First-principles data

Crystal  Symmetry  System  Functional  Remark  Result
gas-phase dissociation isoprene → CH3C(CH2)CHCH + H  -  parent molecule: 2-methyl-1,3-butadiene  PBE0-D3(BJ)//ωB97X-D3(BJ)  not checked against measurements  bond cleavage energy at 0 K 4.57 eV
AlMe2Cl adsorbed on bare Si0.5Ge0.5(100), with buckled dimers (p(2×2))  -  coverage 0.82 per nm², intact  rev-vdW-DF2//r2SCAN+rVV10  the same calculation in r2SCAN+rVV10 missed its lab check; one random arrangement of the alloy; at best metastable, as a reacted form is lower in r2SCAN+rVV10  adsorption energy referenced to half a gas-phase [AlMe2Cl]2 molecule -0.94 eV
dititanium nitride  P4₂/mnm, no. 136  Ru-on-N substitution  r2SCAN meta-GGA  -  local magnetic moment on Ru 0.0 μB; V_rel 19.7 Å³; shortest ruthenium-titanium distance 2.27 Å
splitting of Mo(C₆H₆)(CO)* into co-products Mo(CO)* and C₆H₆* on the (110) face of molybdenum  -  -  r2SCAN+rVV10//rev-vdW-DF2  the same calculation in rev-vdW-DF2 missed its lab check; close to its periodic image, so may depend on the cell's size  transition-state energy relative to the adsorbed reactant 0.86 eV